Crystal	Symmetry	Case	Theory	Remark	Result
trigonal TiNbAlC	P-3m1, No. 164	-4.5% uniaxial strain along [0001]	PET-OMat-S (machine-learned potential)	-	energy relative to the unstrained cell 22.27 meV/atom; uniaxial stress, positive in tension -10.69 GPa
Sn2BiTaO6	Pmm2	-	mBJ	-	computed band gap 2.51 eV
tetragonal CsErSe4	P4/nbm, No. 125	+0.8% uniaxial strain along [001]	PBEsol	not the ground state	mean transverse strain -0.138 %
rhombohedral ScVAs2	R-3m, No. 166	-	PBEsol	-	volume 17.7 Å³/atom
monoclinic ordered HfI1.5Br1.5	Pm, No. 6	-	PBE+D3(BJ)	-	density 6.094 g/cm³; mean distance to the nearest neighbour 2.749 Å; lattice constant a 6.828 Å; lattice constant b 6.226 Å; lattice constant c 7.086 Å; β of the conventional cell 117.9 °
TiV3O8	C2/m	-	HSE03	-	net magnetic moment 0.25 μB/atom
cubic MnAuNiIn	F-43m, No. 216	-	PET-OMat-S (machine-learned potential)	-	lowest optical phonon at the zone centre (negative if imaginary) 86.42 cm⁻¹
C1b MnPtSn	-	at 12 GPa	PBE	-	lowest optical phonon at the zone centre (negative if imaginary) 187.6 cm⁻¹
orthorhombic ordered Ta0.5Nb0.5P	Imm2, No. 44	-	PBE	-	volume 16.0 Å³/atom
GeS	-	free-standing 2D crystal, -1.2% biaxial strain in its plane	revPBE	-	electron affinity 3.21 eV
cubic La2TiCoO6	Fm-3m, No. 225	-	r²SCAN	-	net magnetic moment 0.30 μB/atom
trigonal S	P3_121, No. 152	-	PBE+D3	-	lowest optical phonon at the zone centre (negative if imaginary) 117.6 cm⁻¹